First-principles data

transition-state theory on optB88-vdW//r2SCAN+rVV10 run on amorphous HfO2 with 6.7 OH/nm², reaction [C6H6N]* + InMe3 → Me* + [C6H6N]InMe2 (InMe3 = trimethylindium) at a full inhibitor layer of aniline (bound by aniline + OH* → C6H6N* + H2O; 4.2 per nm²), less one molecule per cell,, lateral cell area 1.19 nm², under 10 Pa of gas (remark: not checked against measurements; from a constrained structure, not a true saddle; one patch of a glass that a learned potential made; the products lie above the transition state; with estimated vibrations) finished: log10 of the site-normalized net reaction rate in s⁻¹ at 150 °C, with competing channels neglected = -8.2, log10 of the site-normalized net reaction rate in s⁻¹ at 250 °C, with competing channels neglected = -5.7, log10 of the site-normalized net reaction rate in s⁻¹ at 350 °C, with competing channels neglected = -4.4